- Th4Pt4CdPb (P4/m): r2SCAN volume 24.3 Å³/atom
- Li2Si (P3121), no spin: r2SCAN volume 15.2 Å³/atom